Computed values

Formula & System & Method & Remark & ²H quadrupole coupling constant C_Q [MHz] & Quadrupolar asymmetry \\
\hline
a-InGaO (In:Ga = 2:1) & H atom (neighbours In at 1.93 Å (which has 5 O), In at 1.94 Å (4 O); nearest O at 2.42 and 2.58 Å) at interstitial H (charge -1; as H on metal; nearest metals In at 1.9 Å, In at 1.9 Å, Ga at 2.3 Å, In at 3.2 Å and Ga at 3.3 Å) & LAK on r2SCAN geometries & such values missed their lab check, which had only other elements; a learned potential made the glass; usually not the lowest form at this charge & 0.058 & 0.29 \\